First-principles data

Within r2SCAN+U, RbWO(P2O7) (P21/c) is found to have a formation energy relative to the convex hull of 0.0 meV atom⁻¹ and a density of 4.24 g/cm^3.
Na2ZnSi2S6 (Cc) was studied in HSE06, where its calculated band-gap energy equals 4.33 eV.